Calculated properties

HSE06 predicts that SnGe₆ in P1̄ has a computed widest gap near the Fermi level of 0.235 eV and a computed gap between filled and empty levels of 0.235 eV.
HSE12 predicts that Bi₂IrSc₄(100) in I4/mcm (film thickness 11.0 Å) has a computed band gap of 0.00 eV.